a mean-field microkinetic model on RPBE//rev-vdW-DF2 (worse than guessing on published processes) run on Ru thermal ALD on Ru(10-11) with Ru(chd)(CO)3 as the precursor and H2O as the co-reactant, doses: 10 Pa for 2 s then 100 Pa for 10 s, with 5 s purges, chd: 1,3-cyclohexadiene (remark: this model missed its lab check; the precursor already loosens a ligand as it lands; the model has no sink for the precursor's carbon, so any that stays limits growth; unlimited, CVD-like growth from an endless supply of gas, with solid C favoured) finished: net Ru growth per cycle at 200 °C = 2000 atoms/nm², net Ru growth per cycle at 300 °C = 170 atoms/nm², net Ru growth per cycle at 400 °C = 1300 atoms/nm²